[RPBE//rev-vdW-DF2] the reaction NH3* → NH2* + H* on Mo(110) precovered with 4.5 N(CH3)2 per nm², 1.12 nm² cell (remark: the layer rearranges into a higher form than its reference, and a lower one may exist; the barrier may be too high, as the path starts above the reactants' lowest state): reverse activation barrier from the separately adsorbed products = 1.69 eV
[RPBE//rev-vdW-DF2] N2* → 2 N* on NH-precovered Ru(0001) (9.8 NH/nm²), supercell area of 1.02 nm² (remark: the barrier may be too high, as the path starts above the reactants' lowest state; the layer rearranges into a higher form than its reference, and a lower one may exist): reverse activation barrier from the separately adsorbed products = 1.92 eV, energy of the transition state relative to the gas-phase reactant = 3.06 eV, energy of the transition state less that on the clean surface, both relative to the gas = 1.54 eV
[rev-vdW-DF2] reaction Al(N(CH3)3)* → Al* + N(CH3)3* on Rh(111) precovered with 9.9 AlCl per nm², supercell area of 1.01 nm² (remark: this method missed its lab check on clean surfaces' barriers; the layer rearranges into a higher form than its reference, and a lower one may exist; the saddle has no imaginary mode on a rigid slab; the surface itself rearranges): reverse activation barrier from the separately adsorbed products = 1.06 eV